Simulation summary

With r2SCAN, we obtain for La3Nd2Ge3 [P6_3/mcm] a K_0 of 55 GPa. Calculations on Ca4In7RhO16 [Pm] with r2SCAN yield a K_0 of 153 GPa. With r2SCAN, we obtain for Na3HgRu4O12 [R3] a K_0 of 92 GPa. Calculations on CuMg8Hg2MoTe12 [P1] with r²SCAN+rVV10 yield a K_0 of 40 GPa.